Calculated properties

V<sub>12</sub>Cu<sub>12</sub>Si<sub>11</sub> (C2/c), spin-unpolarized by r2SCAN => formation energy -0.33 eV per atom
ZrTi3Mo2Fe12 (P-62m), (0001) surface by r2SCAN => surface energy 2.55 J/m²
PdTe5 (P2/m) by r²SCAN+rVV10 => theoretical band gap 0.00 eV
CrFeB<sub>2</sub> (Pmc2<sub>1</sub>), double counting: fixed, bands: r2scan, kelvin: 600 by r²SCAN+DMFT at 600 K with a fixed double counting, paramagnetic => paramagnet's gap by DMFT 0.0 eV, paramagnet's largest lasting local moment along one axis by DMFT 0.87 μB, largest instantaneous local moment along one axis by DMFT 1.90 μB